When a neutral H interstitial in Mg5AgSn4 (P4/mmm) (40-atom cell, from the pure elements) is calculated with N12 (remark: doubtful: it includes the strain energy of another functional's geometry), the energy of formation is 0.83 eV.

We ran DFT (r2SCAN) on a neutral vacant arsenic site (Va_As) (site 1 of 3) in In6PAs5 (R3, #146) (24-atom supercell, referenced to the pure elements) and found that its energy of formation is 2.89 eV.

When a neutral Mg vacancy (site 2 of 2) in Mg3Cd4ZnO8 (Pmm2) (32-atom cell, from the pure elements) is calculated with MACE-MPA-0+D3(BJ) (machine-learned potential), the energy of formation is 6.66 eV.

When a neutral titanium-on-sulfur antisite defect (Ti_S) (4-fold site) in a sheet of TiS3 (Ti-rich environment, 32 atoms per supercell) is calculated with SevenNet-0 (machine-learned potential), the energy of formation is -0.52 eV.

When a neutral N vacancy in Ca2N (R-3m) (36-atom cell, N-rich) is calculated with DFT (r2SCAN), the energy of formation is 2.77 eV.

When a neutral Sb-on-As antisite (site 2 of 3) in Ga6As5Sb (Pmm2) (24-atom cell, from the pure elements) is calculated with hybrid DFT (HSE06) (remark: doubtful: it includes the strain energy of another functional's geometry), the energy of formation is 0.70 eV.

We ran SevenNet-l3i5 (machine-learned potential) on a neutral vacant magnesium site (Va_Mg) in Cd4Mg2S3Se3 (P2/m, #10) (24-atom supercell, referenced to the pure elements) and found that its energy of formation is 3.51 eV.

When a neutral Al vacancy (next to 6 Al, 3 Cu and 3 Nb) in NbMoCu2Al8 (P312) (36-atom cell, from the pure elements) is calculated with DFT-PBEsol, the energy of formation is 1.19 eV.

We ran DFT (r2SCAN) on a neutral vacant titanium site (Va_Ti) in TiS2 (I4/m, #87) (S-rich environment, 36 atoms per supercell) and found that its energy of formation is 2.04 eV.

When a neutral vacant germanium site (Va_Ge) (next to 6 Pt and 1 Ru) in NiPt4RuGe4 (Amm2, #38) (30-atom supercell, referenced to the pure elements) is calculated with DFT-PBEsol, the energy of formation is 2.67 eV.

When a neutral copper-on-aluminum antisite defect (Cu_Al) in AlCuAg2Sc4 (R-3m, #166) (32-atom supercell, referenced to the pure elements) is calculated with DFT-PBEsol, the energy of formation is 0.57 eV.

We ran PBEsol+D3(BJ) on a neutral vacant oxygen site (Va_O) (next to 4 Zn) in Zn5MgO6 (P2, #3) (24-atom supercell, referenced to the pure elements) (remark: doubtful: it includes the strain energy of another functional's geometry) and found that its energy of formation is 4.33 eV.